Computed values

The (100) surface plane of Ta2Co2Al [No. 127] (thickness t = 13.6 Å) was studied in OFR2 (remark: doubtful: it includes the strain energy of another functional's geometry), where its γ_surf equals 2.82 J m⁻².
Within PET-OMat-S (machine-learned potential), Be4SbAsN6 [No. 8] is found to have an isotropic shear modulus μ (Hill approximation) of 127.7 GPa, a Young's modulus E in the Hill approximation of 306.0 GPa, a highest Γ-point phonon frequency of the simulation cell of 770.1 1/cm, an E_mix (ref. Be2SbN3 and Be2AsN3, both Cmc21) of 9.308 meV atom⁻¹, an isotropic Poisson ratio (VRH) of 0.199 and a v_L (polycrystal) of 8.509 km/s.
Within HSE06, the (100) surface plane of In4PAs3 [No. 31] (thickness t = 10.7 Å) is found to have a calculated energy gap of 1.39 eV.
A neutral Sb vacancy (site 3 of 3) in Ga6AlSb7 [R3] (28-atom cell) was studied in r²SCAN, where its average outward relaxation of the first-neighbor shell around the defect equals -0.330 angstrom and its maximum displacement of a host atom from its unrelaxed position equals 0.395 angstrom.
Nb_Y in tetragonal yttrium dicarbide [No. 139] (1 out of 8) was studied in r2SCAN+D3(BJ), where its density of states within about 0.4 eV of the Fermi energy equals 0.258 states/eV per atom.
Mo_Se^0 (site 4 of 4) in Mo4SSe4Te3 [No. 8] (24 atoms/cell) was studied in vdW-DF2, where its net magnetic moment of the simulation cell (spin only) equals 2 μB and its largest on-site spin moment equals 1.604 μB.
The (110) surface plane of BaAg2SiSe2Te2 [No. 42] (thickness t = 3.6 Å) was studied in rMS-RPBEl, where its electron affinity (EA) equals 3.10 eV.
Vanadium at the bismuth position (next to 3 S) in sulphotsumoite (Bi3Te2S) (1 out of 18) was studied in rVV10, where its net magnetic moment of the simulation cell (spin only) equals 2 μB and its largest on-site spin moment equals 1.572 μB.